{"compound": "monoclinic AlV₂As₃", "space_group": "Cm, #8", "method": "r2SCAN+rVV10", "largest atom-resolved magnetic moment [Bohr magnetons]": 0.70, "magnetic polarization J [T]": 0.00, "unsigned degree of spin polarisation at EF [%]": 0.00, "energy change from FM to the most stable non-FM ordering [meV per magnetic atom]": -124}
{"compound": "tetragonal NiMn₃", "space_group": "P4/mmm, #123", "method": "r2SCAN", "remark": "the magnetic order is undecided", "largest atom-resolved magnetic moment [Bohr magnetons]": 3.83, "magnetic polarization J [T]": 1.02, "unsigned degree of spin polarisation at EF [%]": 16, "energy change from FM to the most stable non-FM ordering [meV per magnetic atom]": -137}
{"compound": "orthorhombic VRu₂O₄F₂", "space_group": "Pnnm, #58", "method": "r2SCAN+U", "largest atom-resolved magnetic moment [Bohr magnetons]": 1.41, "magnetic polarization J [T]": 0.00, "unsigned degree of spin polarisation at EF [%]": 0.00, "energy change from FM to the most stable non-FM ordering [meV per magnetic atom]": -21.9}
{"compound": "tetragonal InWBa₃P₄", "space_group": "I4/mcm, #140", "method": "r2SCAN", "largest atom-resolved magnetic moment [Bohr magnetons]": 0.23, "magnetic polarization J [T]": 0.04, "unsigned degree of spin polarisation at EF [%]": 62}